Simulation summary

MnP-type PtSi, (010) facet, 5.5 Å film by AM05 -> work function 4.78 eV; vs expt.: PtSi (Pnma): work function = 5.4 eV (approximate mid-value of reported values)
sodium indium sulfide (NaInS2) in #166, (11-20) facet, 3.8 Å film by HSE06@PBE -> electron affinity 2.96 eV